DFT results

crystal & space group & method & result \\
\hline
RbSbO$_{2}$ & C2/c & SevenNet-0 (machine-learned potential) & ΔE$_{f}$ -1.55 eV/atom \\
TaRbSI$_{4}$ & C2 & HSE06 & theoretical bandgap 2.13 eV \\